Calculated properties

Calculations on VCuO$_{2}$ (space group C2/m) with r2SCAN+U yield an E(trial's own order) − E(lowest order found, collinear or not) of 0.0 meV per magnetic atom, a noncollinear stabilization energy with the crystal structure held fixed of 0.0 meV per magnetic atom, an energy gain of noncollinear order over the lowest collinear state of 0.0 meV per magnetic atom, an E(lowest coplanar or collinear) − E(noncoplanar) of 0.0 meV per magnetic atom, a magnetisation with non-collinear order allowed of 0.00 T and a m$_{net}$ per magnetic atom (spins free to rotate) of 0.00 μ_B.
With r2SCAN+U, we obtain for CsFeO2 (space group C2/c) an E(trial's own order) − E(lowest order found, collinear or not) of 0.0 meV per magnetic atom, a noncollinear stabilization energy with the crystal structure held fixed of 0.0 meV per magnetic atom, an energy gain of noncollinear order over the lowest collinear state of 0.0 meV per magnetic atom, an E(lowest coplanar or collinear) − E(noncoplanar) of 0.0 meV per magnetic atom, an energy of the FM state above the lowest magnetic order (collinear or noncollinear) of 176 meV per magnetic atom and a magnetisation with non-collinear order allowed of 0.00 T.
With r²SCAN, we obtain for ordered Ba$_{1.5}$Sr$_{0.5}$AlOsO$_{6}$ (space group Pn$\bar{3}$m) an E(trial's own order) − E(lowest order found, collinear or not) of 5.4 meV per magnetic atom, a noncollinear stabilization energy with the crystal structure held fixed of 2.6 meV per magnetic atom, a relative spin angle θ for the closest neighbors that are not collinear of 122 °, an energy gain of noncollinear order over the lowest collinear state of 2.4 meV per magnetic atom, an E(lowest coplanar or collinear) − E(noncoplanar) of 2.4 meV per magnetic atom and an energy of the FM state above the lowest magnetic order (collinear or noncollinear) of 81 meV per magnetic atom.
With r2SCAN+U, we obtain for TcOsMnLiO$_{6}$ (space group C2) an E(trial's own order) − E(lowest order found, collinear or not) of 0.0 meV per magnetic atom, a noncollinear stabilization energy with the crystal structure held fixed of 0.0 meV per magnetic atom, an energy gain of noncollinear order over the lowest collinear state of 0.0 meV per magnetic atom, an E(lowest coplanar or collinear) − E(noncoplanar) of 0.0 meV per magnetic atom, an energy of the FM state above the lowest magnetic order (collinear or noncollinear) of 0.0 meV per magnetic atom and a magnetisation with non-collinear order allowed of 0.56 T.
Calculations on V$_{3}$Cu$_{2}$O$_{6}$ (space group P$\bar{1}$) with r2SCAN+U yield an E(trial's own order) − E(lowest order found, collinear or not) of 0.0 meV per magnetic atom, a noncollinear stabilization energy with the crystal structure held fixed of 0.0 meV per magnetic atom, an energy gain of noncollinear order over the lowest collinear state of 0.0 meV per magnetic atom, an E(lowest coplanar or collinear) − E(noncoplanar) of 0.0 meV per magnetic atom, an energy of the FM state above the lowest magnetic order (collinear or noncollinear) of 11 meV per magnetic atom and a magnetisation with non-collinear order allowed of 0.00 T.
Calculations on Sr2FeRuO6 (space group Fm-3m) with r²SCAN yield an E(trial's own order) − E(lowest order found, collinear or not) of 22.8 meV per magnetic atom, a noncollinear stabilization energy with the crystal structure held fixed of 0.0 meV per magnetic atom, an energy gain of noncollinear order over the lowest collinear state of 0.0 meV per magnetic atom, an E(lowest coplanar or collinear) − E(noncoplanar) of 0.0 meV per magnetic atom, an energy of the FM state above the lowest magnetic order (collinear or noncollinear) of 115 meV per magnetic atom and a magnetisation with non-collinear order allowed of 0.00 T.
Calculations on Cu$_{3}$Sr$_{2}$BaO$_{6}$ (space group P6/mmm) with r2SCAN+U yield an E(trial's own order) − E(lowest order found, collinear or not) of 7.0 meV per magnetic atom, a noncollinear stabilization energy with the crystal structure held fixed of 8.5 meV per magnetic atom, a relative spin angle θ for the closest neighbors that are not collinear of 120 °, an energy gain of noncollinear order over the lowest collinear state of 7.0 meV per magnetic atom, an E(lowest coplanar or collinear) − E(noncoplanar) of 0.0 meV per magnetic atom and an energy of the FM state above the lowest magnetic order (collinear or noncollinear) of 109 meV per magnetic atom.
With r2SCAN+U, we obtain for Mn$_{3}$Li$_{8}$GeO$_{9}$ (space group P31m) an E(trial's own order) − E(lowest order found, collinear or not) of 19.0 meV per magnetic atom, a noncollinear stabilization energy with the crystal structure held fixed of 20.6 meV per magnetic atom, a relative spin angle θ for the closest neighbors that are not collinear of 120 °, an energy gain of noncollinear order over the lowest collinear state of 16.7 meV per magnetic atom, an E(lowest coplanar or collinear) − E(noncoplanar) of 0.0 meV per magnetic atom and an energy of the FM state above the lowest magnetic order (collinear or noncollinear) of 184 meV per magnetic atom.
With r²SCAN, we obtain for rutile-like manganese(II) dicyanamide an E(trial's own order) − E(lowest order found, collinear or not) of 0.0 meV per magnetic atom, a noncollinear stabilization energy with the crystal structure held fixed of 0.0 meV per magnetic atom, an energy gain of noncollinear order over the lowest collinear state of 0.0 meV per magnetic atom, an E(lowest coplanar or collinear) − E(noncoplanar) of 0.0 meV per magnetic atom, an energy of the FM state above the lowest magnetic order (collinear or noncollinear) of 13 meV per magnetic atom and a magnetisation with non-collinear order allowed of 0.00 T.
Calculations on Fe$_{3}$AsO$_{6}$ (space group Cm) with r2SCAN+U yield an E(trial's own order) − E(lowest order found, collinear or not) of 13.6 meV per magnetic atom, a noncollinear stabilization energy with the crystal structure held fixed of 11.4 meV per magnetic atom, a relative spin angle θ for the closest neighbors that are not collinear of 143 °, an energy gain of noncollinear order over the lowest collinear state of 13.6 meV per magnetic atom, an E(lowest coplanar or collinear) − E(noncoplanar) of 0.0 meV per magnetic atom and an energy of the FM state above the lowest magnetic order (collinear or noncollinear) of 216 meV per magnetic atom.
Calculations on LTO CuLa$_{2}$O$_{4}$ with r2SCAN+U yield an E(trial's own order) − E(lowest order found, collinear or not) of 0.0 meV per magnetic atom, a noncollinear stabilization energy with the crystal structure held fixed of 0.0 meV per magnetic atom, an energy gain of noncollinear order over the lowest collinear state of 0.0 meV per magnetic atom, an E(lowest coplanar or collinear) − E(noncoplanar) of 0.0 meV per magnetic atom, an energy of the FM state above the lowest magnetic order (collinear or noncollinear) of 181 meV per magnetic atom and a magnetisation with non-collinear order allowed of 0.00 T.
With r²SCAN, we obtain for Sr3CaAl2Ru2O12 (space group P42/nnm) an E(trial's own order) − E(lowest order found, collinear or not) of 15.7 meV per magnetic atom, a noncollinear stabilization energy with the crystal structure held fixed of 0.0 meV per magnetic atom, an energy gain of noncollinear order over the lowest collinear state of 0.0 meV per magnetic atom, an E(lowest coplanar or collinear) − E(noncoplanar) of 0.0 meV per magnetic atom, an energy of the FM state above the lowest magnetic order (collinear or noncollinear) of 93 meV per magnetic atom and a magnetisation with non-collinear order allowed of 0.00 T.
Calculations on ThCu$_{6}$O$_{8}$ (space group Fm$\bar{3}$m) with r2SCAN+U yield an E(trial's own order) − E(lowest order found, collinear or not) of 1.3 meV per magnetic atom, a noncollinear stabilization energy with the crystal structure held fixed of 3.4 meV per magnetic atom, a relative spin angle θ for the closest neighbors that are not collinear of 120 °, an energy gain of noncollinear order over the lowest collinear state of 1.3 meV per magnetic atom, an E(lowest coplanar or collinear) − E(noncoplanar) of 1.1 meV per magnetic atom and an energy of the FM state above the lowest magnetic order (collinear or noncollinear) of 55 meV per magnetic atom.
With r²SCAN, we obtain for CoCuNaSe$_{2}$ (space group P3m1) an E(trial's own order) − E(lowest order found, collinear or not) of 0.0 meV per magnetic atom, a noncollinear stabilization energy with the crystal structure held fixed of 0.0 meV per magnetic atom, an energy gain of noncollinear order over the lowest collinear state of 0.0 meV per magnetic atom, an E(lowest coplanar or collinear) − E(noncoplanar) of 0.0 meV per magnetic atom, an energy of the FM state above the lowest magnetic order (collinear or noncollinear) of 70 meV per magnetic atom and a magnetisation with non-collinear order allowed of 0.00 T.
Calculations on OsTlO$_{3}$ (space group R$\bar{3}$) with r2SCAN+rVV10 yield an E(trial's own order) − E(lowest order found, collinear or not) of 0.0 meV per magnetic atom, a noncollinear stabilization energy with the crystal structure held fixed of 0.0 meV per magnetic atom, an energy gain of noncollinear order over the lowest collinear state of 0.0 meV per magnetic atom, an E(lowest coplanar or collinear) − E(noncoplanar) of 0.0 meV per magnetic atom, an energy of the FM state above the lowest magnetic order (collinear or noncollinear) of 280 meV per magnetic atom and a magnetisation with non-collinear order allowed of 0.00 T.
Calculations on Li₂CuFeRh₄O₉ (space group P6̄m2) with r2SCAN+U yield an E(trial's own order) − E(lowest order found, collinear or not) of 21.2 meV per magnetic atom, a noncollinear stabilization energy with the crystal structure held fixed of 25.9 meV per magnetic atom, a relative spin angle θ for the closest neighbors that are not collinear of 120 °, an energy gain of noncollinear order over the lowest collinear state of 21.2 meV per magnetic atom, an E(lowest coplanar or collinear) − E(noncoplanar) of 0.0 meV per magnetic atom and a magnetisation with non-collinear order allowed of 0.00 T.
With r2SCAN+U, we obtain for Mn$_{3}$Li$_{8}$Ge$_{4}$O$_{15}$ (space group Cm) an E(trial's own order) − E(lowest order found, collinear or not) of 19.6 meV per magnetic atom, a noncollinear stabilization energy with the crystal structure held fixed of 19.7 meV per magnetic atom, an energy gain of noncollinear order over the lowest collinear state of 16.1 meV per magnetic atom and an energy of the FM state above the lowest magnetic order (collinear or noncollinear) of 192 meV per magnetic atom.
Calculations on AlIn$_{2}$MnO$_{6}$ (space group P$\bar{6}$m2) with r²SCAN yield an E(trial's own order) − E(lowest order found, collinear or not) of 11.8 meV per magnetic atom, a noncollinear stabilization energy with the crystal structure held fixed of 12.1 meV per magnetic atom, a relative spin angle θ for the closest neighbors that are not collinear of 120 °, an energy gain of noncollinear order over the lowest collinear state of 11.8 meV per magnetic atom, an E(lowest coplanar or collinear) − E(noncoplanar) of 0.0 meV per magnetic atom and a magnetisation with non-collinear order allowed of 0.00 T.
With r²SCAN, we obtain for Fe$_{3}$ZnAg$_{3}$F$_{14}$ (space group R$\bar{3}$m) an E(trial's own order) − E(lowest order found, collinear or not) of 10.2 meV per magnetic atom, a noncollinear stabilization energy with the crystal structure held fixed of 10.7 meV per magnetic atom, a relative spin angle θ for the closest neighbors that are not collinear of 120 °, an energy gain of noncollinear order over the lowest collinear state of 10.2 meV per magnetic atom, an E(lowest coplanar or collinear) − E(noncoplanar) of 0.0 meV per magnetic atom and an energy of the FM state above the lowest magnetic order (collinear or noncollinear) of 80 meV per magnetic atom.
With r2SCAN+U, we obtain for Cu2OsTaO6 (space group R-3) an E(trial's own order) − E(lowest order found, collinear or not) of 0.0 meV per magnetic atom, a noncollinear stabilization energy with the crystal structure held fixed of 0.0 meV per magnetic atom, an energy gain of noncollinear order over the lowest collinear state of 0.0 meV per magnetic atom, an E(lowest coplanar or collinear) − E(noncoplanar) of 0.0 meV per magnetic atom, an energy of the FM state above the lowest magnetic order (collinear or noncollinear) of 104 meV per magnetic atom and a magnetisation with non-collinear order allowed of 0.00 T.